Computed values

HSE06@PBE run on Hf₄PtS₈TeSe, two-dimensional (2D) nanosheet finished: ionization potential = 5.38 eV
DFT-LDA run on CuBr, sheet finished: ionization potential = 5.30 eV
PBEsol+D3 run on In₂Te₃, two-dimensional (2D) nanosheet finished: ionization potential = 4.89 eV
r2SCAN+D3(BJ)-ATM+SOC run on CaHCl, sheet finished: ionization potential = 6.70 eV
DFT (PBEsol) run on Pb₂Sn₂I₇Br, two-dimensional (2D) nanosheet, +4% equibiaxial in-plane strain (remark: doubtful) finished: ionization potential = 6.13 eV
DFT-LDA run on Sb₈Se₆Te₅S, two-dimensional (2D) nanosheet, +1% equibiaxial in-plane strain (remark: doubtful) finished: ionization potential = 4.74 eV
DFT (PBE) run on ZrTiSn2S8, sheet, +0.75% biaxial strain in its plane finished: ionization potential = 6.92 eV
DFT (PBEsol) run on WSeTe, two-dimensional (2D) nanosheet, +0.5% equibiaxial in-plane strain (remark: doubtful) finished: ionization potential = 5.35 eV